GaN (wurtzite), Sc content 4.17% of cation sites, cell relaxed to zero stress, single Ga₄₆Sc₂N₄₈ SQS, all units switched together via the layered hexagonal phase by r²SCAN => Ps along c (ΔP/2) 131.8 μC/cm²